Calculated properties

Calculations on the VAg3 (111) surface (Pm-3m, #221) (d_slab = 7.2 Å) with DFT (PBE) yield a net magnetic moment of 0.88 μB/atom. With PET-OMat-S (machine-learned potential), we obtain for Ta3Hf4TiSi8 (Pmm2, #25) a formation energy of -0.37 eV/atom.